compound; case; functional; remark; result
gaseous W(vinyl)Cl5; name: pentachloro(vinyl)tungsten; ωB97M-V//ωB97X-D3(BJ); -; "W(5d) character of the attached electron's orbital at the anion's equilibrium geometry 67 %; Cl(3p) character of the attached electron's orbital at the anion's equilibrium geometry 27 %; RMS orbital radius of the additional electron in the relaxed negative ion 1.8 Å"
gaseous WO2H; name: hydridodioxotungsten; ωB97M-V//ωB97X-D3(BJ); "a ground state's spin is unsure; spin-contaminated"; "W(5d) character of the attached electron's orbital at the anion's equilibrium geometry 67 %; W(6s) character of the attached electron's orbital at the anion's equilibrium geometry 25 %; O(2p) character of the attached electron's orbital at the anion's equilibrium geometry 6 %; RMS orbital radius of the additional electron in the relaxed negative ion 1.5 Å"
gaseous W(tBu)Cl5; name: (tert-butyl)pentachlorotungsten; ωB97M-V//ωB97X-D3(BJ); -; "W(5d) character of the attached electron's orbital at the anion's equilibrium geometry 67 %; Cl(3p) character of the attached electron's orbital at the anion's equilibrium geometry 29 %; RMS orbital radius of the additional electron in the relaxed negative ion 1.7 Å"
gaseous WF5Cl; name: chloropentafluorotungsten; ωB97M-V//ωB97X-D3(BJ); -; "W(5d) character of the attached electron's orbital at the anion's equilibrium geometry 64 %; F(2p) character of the attached electron's orbital at the anion's equilibrium geometry 21 %; Cl(3p) character of the attached electron's orbital at the anion's equilibrium geometry 9 %; added-electron orbital character not attributable to occupied free-atom shells (geometry-optimized anion) 6 %; RMS orbital radius of the additional electron in the relaxed negative ion 1.5 Å"
gaseous WO2; name: tungsten dioxide; ωB97M-V//ωB97X-D3(BJ); -; "W(5d) character of the attached electron's orbital at the anion's equilibrium geometry 62 %; W(6s) character of the attached electron's orbital at the anion's equilibrium geometry 15 %; O(2p) character of the attached electron's orbital at the anion's equilibrium geometry 12 %; added-electron orbital character not attributable to occupied free-atom shells (geometry-optimized anion) 10 %; RMS orbital radius of the additional electron in the relaxed negative ion 1.5 Å"
gaseous WF4Cl; name: chlorotetrafluorotungsten; ωB97M-V//ωB97X-D3(BJ); -; "W(5d) character of the attached electron's orbital at the anion's equilibrium geometry 69 %; F(2p) character of the attached electron's orbital at the anion's equilibrium geometry 16 %; Cl(3p) character of the attached electron's orbital at the anion's equilibrium geometry 9 %; added-electron orbital character not attributable to occupied free-atom shells (geometry-optimized anion) 5 %; RMS orbital radius of the additional electron in the relaxed negative ion 1.5 Å"
gaseous WCpH2; name: (cyclopentadienyl)dihydridotungsten; ωB97M-V//ωB97X-D3(BJ); -; "W(5d) character of the attached electron's orbital at the anion's equilibrium geometry 67 %; C(2p) character of the attached electron's orbital at the anion's equilibrium geometry 18 %; W(6s) character of the attached electron's orbital at the anion's equilibrium geometry 11 %; RMS orbital radius of the additional electron in the relaxed negative ion 1.8 Å"
gaseous WCp2H2; name: bis(cyclopentadienyl)dihydridotungsten; ωB97M-V//ωB97X-D3(BJ); the ion is at best metastable; "W(5d) character of the attached electron's orbital at the anion's equilibrium geometry 54 %; C(2p) character of the attached electron's orbital at the anion's equilibrium geometry 34 %; H(1s) character of the attached electron's orbital at the anion's equilibrium geometry 6 %; RMS orbital radius of the additional electron in the relaxed negative ion 2.0 Å"